Computed values

hybrid DFT (HSE06) predicts that the Ga_Si defect near the interface of Si3N4 with the polar faces of GaN (2.8 Å into the amorphous Si3N4 from interface 2, the N face, (000-1), of GaN against Si3N4, at a site bonded to 4 N) (remark: one site in one model; the glass itself may hold the carrier; this method missed its lab check) has a defect level above the GaN VBM for a change of charge from 0 to -1 with atoms frozen in the initial-state geometry of 1.79 eV, a relaxation energy after the vertical transition from charge 0 to -1 of 0.92 eV and a mass-weighted atomic displacement on charge capture or emission, ΔQ (0/-1) of 2.0 amu^½ Å.

hybrid DFT (HSE06) gives V_Ga near the interface of pseudomorphic Al0.25Ga0.75N on GaN(0001) (6.1 Å into the Al0.25Ga0.75N from interface 2, the N face, (000-1), of GaN against Al0.25Ga0.75N, at a site bonded to 4 N) (remark: one site in one model; this method missed its lab check) a defect level above the GaN VBM for a change of charge from -2 to -3 with atoms frozen in the initial-state geometry of 2.81 eV, a relaxation energy after the vertical transition from charge -2 to -3 of 0.73 eV, a defect level above the GaN VBM for a change of charge from -3 to -2 with atoms frozen in the initial-state geometry of 1.53 eV, a relaxation energy after the vertical transition from charge -3 to -2 of 0.56 eV and a mass-weighted atomic displacement on charge capture or emission, ΔQ (-2/-3) of 1.6 amu^½ Å.